Simulation summary

When a MoTi3Si4(110) slab (space group Cmc2_1, #36) (11.7 Å thick) is calculated with MACE-MPA-0 (machine-learned potential), the surface energy γ is 2.14 J m-2.
We ran r²SCAN0 on Cd3SSe2 (space group P6_3mc, #186) and found that its calculated largest spacing between adjacent energy levels near the Fermi level is 2.585 eV and its calculated HOMO-LUMO energy gap ΔE_HL is 2.585 eV.
We ran MACE-MPA-0 (machine-learned potential) on a neutral gallium vacancy defect (next to 1 N) in Ga6NP5 (space group C222, #21) (24-atom supercell, referenced to the pure elements) and found that its formation enthalpy is 2.79 eV.
We ran HSE06 on neutral antisite aluminum on the gallium sublattice in Al2GaAu3 (space group P2_1/m, #11) (24-site supercell) and found that its density of states N(E) averaged over approximately E_F ± 0.4 eV is 0.231 states/eV per atom.
We ran MGGAC on a two-dimensional crystal of Hf2S3Se (space group Pm, #6) (2-layer-thick film) (remark: doubtful) and found that its IP is 6.76 eV.
We ran r2SCAN on YbBr2 (space group Pnnm) (remark: doubtful: two programs disagree under PBEsol; 4f levels left out) and found that its calculated smallest direct gap is 5.398 eV.
When the (010) surface of Ga2Ge2O7 (space group C2/m) (8.5 Å film) is calculated with HSE06, the avg. NN distance r_NN is 1.775 Å, the extent of the slab's atomic coordinates along the surface normal is 7.401 Å and the smallest interatomic separation is 1.726 Å.
When yttrium on the lanthanum site in Ni2LaO4 (space group C2/c, #15) (substituted fraction x = 1/4) is calculated with N12 (remark: doubtful: it includes the strain energy of another functional's geometry), the ΔE_sub is -0.22 eV.
We ran r²SCAN+D3(BJ) on a Hg2Cd3S4Se(100) slab (space group I-4m2, #119) (8.3 Å thick) (remark: doubtful: it includes the strain energy of another functional's geometry) and found that its surface energy γ is 0.46 J m-2.
We ran HSE06 on scandium on the uranium site (site 1 of 4) in U4B3C5 (space group Pmm2, #25) (12.5% Sc doping) and found that its density of states N(E) averaged over approximately E_F ± 0.4 eV is 0.541 states/eV per atom.
We ran r2SCAN on a neutral rhodium vacancy defect (8-fold site) in Zn4Rh3Mn (space group P4/mmm, #123) (32-atom supercell, referenced to the pure elements) and found that its formation enthalpy is 0.92 eV.
When the (10-10) surface of CdSn3Se4 (space group R-3m) (3.6 Å film) is calculated with HISS, the calculated smallest direct gap is 0.658 eV.
When a neutral platinum vacancy defect in platinum(IV) sulfide (space group Fd-3m, #227) (24-site supercell) is calculated with DD-r²SCANH (remark: doubtful: the cell, or its vacuum, may be too small for this result), the calculated largest spacing between adjacent energy levels near the Fermi level is 0.791 eV and the calculated HOMO-LUMO energy gap ΔE_HL is 0.791 eV. In the lab, undoped PtS2 (P-3m1) shows a band gap of 0.95 eV.
When a two-dimensional crystal of MoWS3Te (space group Cm, #8) (1 monolayer) is calculated with HSE06@PBE, the calculated E_gap is 1.88 eV.
We ran PBEsol on zinc on the indium site in In3RhMg3 (space group P6_3/mmc, #194) (substituted fraction x = 1/12) and found that its ΔE_sub is 0.30 eV.
When AlGa2CuSr (space group I-4m2, #119) is calculated with PBEsol, the density of states N(E) averaged over approximately E_F ± 0.2 eV is 0.355 states/eV per atom, the G_H is 39.25 GPa, the Young's modulus (Voigt–Reuss–Hill average) is 98.81 GPa, the elastic stiffness constant C11 is 125.8 GPa, the elastic stiffness constant C12 is 23.03 GPa and the elastic stiffness constant C13 is 50.77 GPa.
When antimony on the tin site in Sn2GeTe4 (space group P-1, #2) (substituted fraction x = 1/10) is calculated with SOGGA (remark: doubtful: it includes the strain energy of another functional's geometry), the ΔE_sub is 0.35 eV.
We ran HSE06 on a PtMg2SrSi(100) slab (space group I4mm, #107) (8.8 Å thick) and found that its calculated E_gap is 0.00 eV.
We ran PBEsol on a neutral Ag-on-Zr antisite in MgZrPdAg (space group F-43m) (32-atom cell) and found that its density of states N(E) averaged over approximately E_F ± 0.4 eV is 0.628 states/eV per atom.
We ran r2SCAN on a neutral Ta vacancy in Ca2TaPt3Si4 (space group P-4m2) (40-atom cell) and found that its density of states N(E) averaged over approximately E_F ± 0.4 eV is 0.408 states/eV per atom.
We ran HLE17 on a NbSrNO2(100) slab (space group I4cm, #108) (11.1 Å thick) and found that its IP is 6.30 eV.
When Pd3Sr2Ge (space group R-3m, #166) is calculated with SG4, the density of states N(E) averaged over approximately E_F ± 0.4 eV is 0.429 states/eV per atom.
We ran r2SCAN on a neutral Mn-on-Cu antisite in MnCu2Ga (space group P4/mmm) (32-atom cell, from the pure elements) and found that its formation enthalpy is 0.13 eV.
When TiHf3Se8 (space group R-3m, #166) is calculated with HSE06+D3, the volume per atom is 25.5 Å³/atom.